Calculated properties

Within harmonic transition-state theory on optB88-vdW//rev-vdW-DF2, RuCl4* + BH2* → RuCl3* + BH2Cl* on Ru(0001) (remark: the same calculation in rev-vdW-DF2 missed its lab check on barriers; further bonds break past the saddle) is found to have a log₁₀(k_1/s⁻¹), forward step, per site with θ = 1 for each adsorbed reactant, T = 200 °C of 7.2, a log₁₀(k_1/s⁻¹), forward step, per site with θ = 1 for each adsorbed reactant, T = 300 °C of 8.3, a log₁₀(k_1/s⁻¹), forward step, per site with θ = 1 for each adsorbed reactant, T = 400 °C of 9.0 and a log10 of the site-normalized backward rate constant in s⁻¹ at unit coverages, 300 °C of 10.8.
Within harmonic transition-state theory on RPBE//rev-vdW-DF2, the reaction MoCp(CO)2(NO)* → Mo(cyclo[CCHCHCHCH])(CO)2(NO)* + H* on Mo(110) precovered with 11.4 H per nm² (supercell area of 1.75 nm²) (remark: an adsorbed state may be short-lived; the barrier may be too high, as the path starts above the reactants' lowest state; may be too fast, as any rise to the separated fragments isn't counted) is found to have a log10 k_f(200 °C) in s⁻¹ of -5.9, a log10 k_f(300 °C) in s⁻¹ of -2.5 and a log10 k_f(400 °C) in s⁻¹ of -0.1.